DFT results

## m-hafnium(IV) oxide, missing oxygen atom paired with hafnium-site indium (VO–InHf), charge +2, spin 1/2, on the O site with 3 Hf at a mean 2.08 Å, about C1 symmetry, nucleus: O with 3 Hf at 2.04 to 2.20 Å, 2.5 Å from the atom with the most spin
HSE06 results
N$_p$↑ − N$_p$↓ in the atom's PAW sphere: 0.118 electrons

## low quartz (silicon(IV) oxide), oxygen-site fluorine paired with silicon-site boron (FO–BSi), charge -1, spin 1/2, about C1 symmetry, nucleus: O with 2 Si at 1.59 to 1.65 Å, 1.65 Å from the atom with the most spin
HSE06 results
remark: this charge is never the stable one
N$_p$↑ − N$_p$↓ in the atom's PAW sphere: 0.052 electrons

## ordered Hf$_{0.5}$Zr$_{0.5}$O$_2$ (#7), missing oxygen atom (VO), polar orthorhombic phase, Hf and Zr in alternate (001) planes, charge -1, spin 1/2, on the O site with 2 Hf and 2 Zr at a mean 2.19 Å, about C1 symmetry, nucleus: O with 2 Zr at 2.01 to 2.22 Å and 1 Hf at 2.08 Å, 2.22 Å from the atom with the most spin
HSE06 results
N$_p$↑ − N$_p$↓ in the atom's PAW sphere: 0.012 electrons

## β-trisilicon tetranitride, oxygen in an interstitial position paired with nitrogen-site carbon (O$_{i}$–C$_{N}$), charge +2, spin 1/2, on the N site with 3 Si at a mean 1.73 Å, about C1 symmetry, nucleus: N with 1 C at 1.46 Å and 3 Si at 1.92 to 1.94 Å, 1.46 Å from the atom with the most spin
HSE06 results
N$_p$↑ − N$_p$↓ in the atom's PAW sphere: 0.005 electrons

## sapphire (aluminum(III) oxide), missing aluminum atom (VAl), charge -2, spin 1/2, about C1 symmetry, nucleus: O with 3 Al at 1.87 to 1.99 Å, with the most spin
HSE06 results
N$_p$↑ − N$_p$↓ in the atom's PAW sphere: 0.653 electrons

## indium gallium zinc oxide (#10), zinc on the gallium site paired with zinc-site magnesium (ZnGa–MgZn), Ga and Zn ordered in rows, charge 0, spin 1/2, about C1 symmetry, nucleus: O with 1 Ga at 1.89 Å, 2 Zn at 1.99 Å and 1 Mg at 2.10 Å, 2.81 Å from the atom with the most spin
HSE06 results
N$_p$↑ − N$_p$↓ in the atom's PAW sphere: 0.026 electrons

## wurtzite ZnO (P63mc), Cu on Zn's site next to a vacancy of Zn, charge -1, spin 1, about Cs symmetry, nucleus: O with 1 Cu at 1.91 Å and 3 Zn at 2.01 to 2.03 Å, 1.91 Å from the atom with the most spin, mean of 2 alike
HSE06 results
N$_p$↑ − N$_p$↓ in the atom's PAW sphere: 0.183 electrons